r2SCAN meta-GGA gives MgGaAlO4 (P4122) a high-frequency dielectric constant ε$_∞$ (r2SCAN) of 3.24.
r2SCAN meta-GGA gives CuAlTe2 (I-42d) a high-frequency dielectric constant ε$_∞$ (r2SCAN) of 8.58.
r2SCAN meta-GGA gives MgHgZn$_2$S$_4$ (I-4) a high-frequency dielectric constant ε$_∞$ (r2SCAN) of 5.56.
r2SCAN meta-GGA predicts that Ba$_2$Sb$_3$ (P2$_1$/c) has a high-frequency dielectric constant ε$_∞$ (r2SCAN) of 15.36.
r2SCAN meta-GGA predicts that Pb$_{15}$Tm$_8$SnSb$_8$O$_{48}$ (P1) has a high-frequency dielectric constant ε$_∞$ (r2SCAN) of 5.13.
In experiments on AgGaSe2 (I-42d), the electronic permittivity is 6.8 (chalcopyrite). r2SCAN meta-GGA gives chalcopyrite AgGaSe2 (I-42d) a high-frequency dielectric constant ε$_∞$ (r2SCAN) of 7.76.
r2SCAN meta-GGA gives Sr$_3$Ga$_2$O$_6$ (I4/mmm) a high-frequency dielectric constant ε$_∞$ (r2SCAN) of 3.78.
r2SCAN meta-GGA gives Bi(N3)3 (P-1) a high-frequency dielectric constant ε$_∞$ (r2SCAN) of 4.47.
r2SCAN meta-GGA predicts that tungsten dioxydifluoride (Pmc2$_1$) has a high-frequency dielectric constant ε$_∞$ (r2SCAN) of 2.64.
r2SCAN meta-GGA predicts that Cd$_4$ZnTe$_5$ (R3m) has a high-frequency dielectric constant ε$_∞$ (r2SCAN) of 7.64.
r2SCAN meta-GGA predicts that Zn$_4$Se$_3$S (I-42m) has a high-frequency dielectric constant ε$_∞$ (r2SCAN) of 6.16.
r2SCAN meta-GGA predicts that kesterite CuZn$_2$InS$_4$ has a high-frequency dielectric constant ε$_∞$ (r2SCAN) of 6.48.
r2SCAN meta-GGA predicts that La$_3$GaO$_6$ (Cmc2$_1$) has a high-frequency dielectric constant ε$_∞$ (r2SCAN) of 4.03.
r2SCAN meta-GGA gives chalcopyrite MgSiAs2 (I-42d) a high-frequency dielectric constant ε$_∞$ (r2SCAN) of 8.66.
r2SCAN meta-GGA gives Cu$_2$Ga$_2$Se$_3$S (C2) a high-frequency dielectric constant ε$_∞$ (r2SCAN) of 8.82.
r2SCAN meta-GGA gives Ca$_5$(AsO$_4$)$_3$Cl (P6$_3$) a high-frequency dielectric constant ε$_∞$ (r2SCAN) of 2.99.
r2SCAN meta-GGA gives InGa2AlO6 (C2/c) a high-frequency dielectric constant ε$_∞$ (r2SCAN) of 3.64.
r2SCAN meta-GGA predicts that Ca$_3$Ga$_2$N$_4$ (C2/c) has a high-frequency dielectric constant ε$_∞$ (r2SCAN) of 5.68.
r2SCAN meta-GGA predicts that SrO$_3$ (Aea2) has a high-frequency dielectric constant ε$_∞$ (r2SCAN) of 2.86.
r2SCAN meta-GGA gives thorium oxide selenide (P4/nmm) a high-frequency dielectric constant ε$_∞$ (r2SCAN) of 7.52.
r2SCAN meta-GGA gives CuC$_3$N$_3$H$_4$Cl (P-1) a high-frequency dielectric constant ε$_∞$ (r2SCAN) of 3.26.
r2SCAN meta-GGA gives defect chalcopyrite cadmium gallium telluride (I-4) a high-frequency dielectric constant ε$_∞$ (r2SCAN) of 8.67.
r2SCAN meta-GGA gives GaAlSb$_2$ (R3m) a high-frequency dielectric constant ε$_∞$ (r2SCAN) of 12.50.
Experiment gives CaTiO3 (Pnma) an electronic permittivity of 6 (300 K). r2SCAN meta-GGA predicts that orthorhombic perovskite calcium titanium trioxide has a high-frequency dielectric constant ε$_∞$ (r2SCAN) of 5.62.